Calculated properties

| Formula | Theory | Shear modulus of elasticity [GPa] | Elastic modulus (E) [GPa] |
|---|---|---|---|
| chalcopyrite AuInTe2 | r2SCAN+rVV10 | 15 | 42 |